r2SCAN+rVV10 run on α-cristobalite SiO2(101) with 4.9 single silanols per nm², band of the Si-O stretch of OH bonded to Si (mixed with the motion of the slab's own bonds; the lower in wavenumber of 2 such; 2 modes per cell) at the reacting site after the step O-H* + SiMe3(NEt2) → O-SiMe2(NEt2)* + CH4, 1.6 nm² cell (remark: such values missed their lab check in r2SCAN+rVV10; the product may have lower forms) finished: harmonic wavenumber of the band's lowest mode = 906 cm-1, harmonic wavenumber of the band's highest mode = 913 cm-1
rev-vdW-DF2 run on SiClI3 adsorbed on Co/Si-terminated CoSi2(110) (remark: this method missed its lab check) finished: adsorption energy (negative if bound) = -1.15 eV, formation energy (against HCl(g), SiH4(g), HI(g) and H2(g)) = -3.90 eV
PBEsol ΔSCF on r2SCAN+rVV10 geometries run on bare, unpassivated (1̄11) surface of the monoclinic polymorph of ZrO₂, Cl atom (bonded to 2 Zr of the surface) of reacted WCl6 (split into Cl5W (on O and Zr) and Cl (on Zr)), coverage 0.75 per nm² (remark: its lab check passed, but had no case like this; other products may be lower) finished: core-level Cl 2p3/2 binding energy (from the vacuum level of the adsorbate-free surface, calibrated to one measured line) = 203.13 eV
TASK on r2SCAN geometries run on GaP (F-43m) with 6.25% of the Ga atoms replaced by Cd (1.5×10²¹ cm⁻³), periodic array of neutral dopants, at the undoped r2SCAN lattice, no spin-orbit coupling (remark: not checked against measurements) finished: dopant scattering potential for holes (rms matrix element times cell volume, between states 0.81 Å⁻¹ apart and 0.29 eV from the band edge) = 100 eV Å³
r2SCAN+rVV10 run on hydrogenated amorphous silicon-carbon alloy (a-SiC:H) with 42 at.% H (model composition Si₄₀C₄₄H₆₀), reaction Si-Si + CH3OH → Si-OCH3 + H-Si of one molecule with one Si-Si bond, at one 2.47 Å bond picked as typical, with the attacked Si bonded to 3 C and 1 Si, and the leaving Si to 3 C and 1 Si at angles of 101°, 110° and 119° to the bond, before the molecule comes (remark: the glass is a bond-switching model) finished: Bader charge of the attacked Si = 2.02 e, Bader charge of the leaving Si = 1.96 e
r2SCAN ΔSCF on HSE06 geometries run on Si₃N₄/GaN (polar faces), Ga atom (bonded to 4 N at 1.94 to 1.97 Å; 3.6 Å from the defect's centre; 4.0 Å into the GaN from the interface at the N face (000-1) of GaN) at interstitial H (charge +1; 5.2 Å into the GaN from the interface at the N face (000-1) of GaN) in a stack (remark: atoms' shifts narrowly missed their lab check; one small model of the interface) finished: core-level Ga 2p binding-energy shift (relative to the same atom without the defect) = 0.39 eV
r2SCAN with a full core hole run on amorphous In-Ga-Zn oxide (In:Ga:Zn = 2:1:3), O atom (neighbours Zn at 1.98 Å (which has 4 O), In at 2.05 Å (4 O), In at 2.22 Å (6 O); 2.28 Å from the defect) at an O vacancy (charge +2; the missing O was bonded to 3 In and 1 Zn; nearest metals Zn at 2.1 Å, In at 2.2 Å, In at 2.4 Å, In at 2.6 Å and In at 3.5 Å), 1 eV broadening, energy scale calibrated to ZnO's measured peak (remark: not checked against measurements; a learned potential made the glass; includes a lasting rearrangement of the glass) finished: peak cross-section of the O K-edge absorption (1st of 4 peaks) = 0.84 Mb, peak cross-section of the O K-edge absorption (2nd of 4 peaks) = 1.12 Mb, peak cross-section of the O K-edge absorption (3rd of 4 peaks) = 0.59 Mb, peak cross-section of the O K-edge absorption (4th of 4 peaks) = 0.42 Mb
LAK on r2SCAN geometries run on amorphous InZnO_x (In/Zn = 1/2), O atom (bonded to 1 In and 3 Zn; 3.68 Å from the defect) at interstitial H (charge +1; as a hydroxyl; nearest metals Zn at 2.2 Å, In at 2.5 Å, In at 2.7 Å, Zn at 2.8 Å and Zn at 2.9 Å) (remark: such values missed their lab check; a learned potential made the glass) finished: quadrupole coupling C_Q of ¹⁷O = -2.86 MHz
DFT-r2SCAN run on amorphous Ga2O3, O atom (bonded to 3 Ga; 2.64 Å from the defect) at an O vacancy with one H 3.0 Å away (charge -1; as H on metal; the missing O was bonded to 3 Ga; the metals nearest to the vacant site are Ga at 1.5 Å, Ga at 1.8 Å, Ga at 2.3 Å, Ga at 3.2 Å and Ga at 3.5 Å) (remark: such values missed their lab check; a learned potential made the glass; metals trap two of the electrons) finished: quadrupole coupling C_Q of ¹⁷O = 5.35 MHz, field-gradient asymmetry η = 0.46
HISS run on hafnium zirconate (space group Pc), V_{O}–V_{Zr} complex, on the O site with 2 Hf + 2 Zr neighbours at a mean 2.19 Å, net spin 0 μB at charge +2 and 1 μB at charge +1, in a metastable form at charge +1 (remark: a lower electronic state was found; one vibration describes it poorly; from an extrapolated curve; such values missed their lab check) finished: Huang Rhys factor (charge +1, from the geometry of charge +2) = 150
HSE06-D3(BJ)//r2SCAN+rVV10 run on bare monoclinic-phase HfO₂(1̄11), reaction SiH3(NSi2H6) → SiH3* + NSi2H6* (dissociative adsorption), 1.31 nm² cell finished: theoretical gap of the thin slab with its surface states (before the step) = 5.62 eV, highest occupied level of the slab (before the step, relative to vacuum) = -7.55 eV, lowest unoccupied level of the slab (before the step, relative to vacuum) = -1.94 eV, theoretical gap of the thin slab with its surface states (at the transition state) = 4.56 eV, theoretical gap of the thin slab with its surface states (with the products adsorbed) = 5.05 eV
DFT-r2SCAN run on quartz-type germanium(IV) oxide, Si_{Ge}–Si_{Ge} complex, charge 0, C1 symmetry, atom: the other of the defect's two Si, with 4 O as neighbours finished: on-site force constant (stiffest axis, with all other atoms held) = 49.3 eV/Å², on-site force constant (middle axis, with all other atoms held) = 44.3 eV/Å², on-site force constant (softest axis, with all other atoms held) = 42.6 eV/Å²
DFT-PBEsol run on a single Nb adatom at a B step (with a triangular microfacet) of Pd(111) (remark: the same calculation in r2SCAN+rVV10 missed its lab check on metal adatoms; the adatom is metastable, as it's lower once it enters or rearranges the surface; the program warned about an electronic state) finished: adsorption energy at the step's foot, from the free atom (negative if bound) = -8.427 eV
r2SCAN ΔSCF run on amorphous SiO2 between TiN(001) electrodes with 1.7 more O per nm², O atom (bonded to 2 Si at 1.62 to 1.65 Å with an angle of 127°; 2.8 Å from the defect's centre; 4.3 Å into the amorphous SiO2 from the electrode's outer plane) at N on O's site (1.9 Å into the amorphous SiO2 from the electrode's outer plane) in a stack (remark: atoms' shifts narrowly missed their lab check; one small model of the interface; the shift's zero is unsure by a few tenths of an eV) finished: core-level O 1s binding-energy shift (relative to the mean line 3 to 5.5 Å from the metal in the amorphous SiO2 without the defect) = -0.25 eV
ωB97X-D3(BJ) run on gas-phase oxidative addition Ru(C2H5)Cp(CO) + PH3 → RuH(C2H5)(PH2)Cp(CO) finished: Hirshfeld charge on the Ru in the first reactant = 0.29 e, P-H distance (reacting bond in the second reactant) = 1.42 Å, P-H Mayer bond order (reacting bond in the second reactant) = 0.98, Hirshfeld charge on the P in the second reactant = 0.02 e
r2SCAN+rVV10 run on parallel bilayer of H-WTe2 on ZrS2 in AbC BcB stacking, sites lettered from the bottom, anions in capitals, strained to a common lattice (remark: not checked against measurements; rough, as the gap is nearly or fully closed) finished: valence band maximum relative to the vacuum above (at K) = -4.962 eV, share of the valence band maximum on layer 1 from the bottom = 0.00 %, share of the valence band maximum on layer 2 from the bottom = 100 %, conduction band minimum relative to the vacuum above (at M) = -4.968 eV, share of the conduction band minimum on layer 1 from the bottom = 98 %, share of the conduction band minimum on layer 2 from the bottom = 2 %
DFT-HSE06 run on C vacancy near the SiO₂ interface on both polar faces of 4H-SiC (model 3), 3.8 Å into the 4H-SiC from interface 1, the Si face, (0001), of 4H-SiC against SiO2, at a site bonded to 4 Si (remark: one site in one model) finished: net spin moment (charge state 0) = 0.00 μB, shortest distance across the vacancy, Si-Si (charge state 0) = 2.66 Å
DD-PBE0 on HSE06 geometries run on rutile titanium(IV) oxide (space group P4₂/mnm), Os_{Ti}, charge 0, spin 1, about D2h symmetry, nucleus: Ti with 6 O at 1.92 to 1.97 Å, 3.59 Å from the atom with the most spin, mean of 4 alike finished: net spin on the atom (in its Voronoi cell) = 0.005 electrons
PBEsol on r2SCAN geometries run on trimolybdenum silicide (space group Pm3̄n), Rh_{Mo} (remark: not checked against measurements) finished: solution energy (against bulk Rh and bulk Mo) = 0.72 eV
r2SCAN+rVV10//rev-vdW-DF2 run on reaction 1/2 [RhCl(CO)2]2(g) + 1/2 [AlCl3]2(g) + 2 H2(g) → RhAl(s) + 2 CO(g) + 4 HCl(g) (remark: this method missed its lab check, putting depositions too far uphill) finished: reaction free energy with each gas at 1 bar (400 °C) = 0.34 eV
PBEsol ΔSCF on r2SCAN+rVV10 geometries run on Ru(0001)-p(2×2)-O (θ = 1/4, hcp sites), surface Ru atom (bonded to 9 Ru, and to Mo of the adsorbate; 1.1 Å below the adsorbate-free surface's top heavy atom) beside intact adsorbed Mo(C6H6)2, coverage 0.99 per nm² (remark: its lab check passed, but had no case like this; partly dissociated, with a bond stretched by over 18%; at best metastable, as a reacted form is lower; a bond of the surface opens) finished: core-level Ru 3d5/2 binding energy (from the Fermi level, calibrated to one measured line) = 279.97 eV, core-level Ru 3d5/2 binding-energy shift (relative to the substrate's own line) = -0.02 eV
r2SCAN+rVV10 run on adsorbate-free Si₀.₂₅Ge₀.₇₅(001)-2×1, band of the bend of SiH bonded to two Ge and Si (2 modes per cell) at the reacting site after the step GeH4(g) → GeH3* + H* (at the two atoms of one dimer (bare Si and bare Si)), 2.5 nm² cell (remark: not checked against measurements; the product may have lower forms) finished: infrared intensity (per cell, field normal to the surface) = 0.4 km/mol
transition-state theory on r2SCAN+rVV10 run on hydroxylated α-Al₂O₃(0001) surface with 15.3 nm⁻² of bridging OH, reaction O-H* + O-Al(OiPr)2* → (O)2Al(OiPr)* + iPrOH (later ligand exchange; following O-H* + Al(OiPr)3 → O-Al(OiPr)2* + iPrOH; the grafted Al is bonded to one O and two OH of the surface), 1.37 nm² cell (remark: this method missed its lab check on barriers; the products lie above the transition state) finished: log10 of the rate constant of crossing the barrier in s⁻¹ (100 °C) = 8.8, log10 of the rate constant of crossing the barrier in s⁻¹ (200 °C) = 9.6, log10 of the rate constant of crossing the barrier in s⁻¹ (300 °C) = 10.2, log10 of the rate constant of crossing the barrier in s⁻¹ (400 °C) = 10.6
DD-PBE0 on HSE06 geometries run on elemental silicon-I, Ga_{Si}–Pt_{Si} complex, charge 0, spin 1/2, about Cs symmetry, nucleus: Pt with 3 Si at 2.33 to 2.35 Å and 1 Ga at 2.50 Å, part of the defect and with the most spin (remark: transition-metal guests' couplings missed their lab check; the orbital term is left out, and may be large) finished: axial ¹⁹⁵Pt hyperfine coupling b (A∥ = a + 2b) = 243 MHz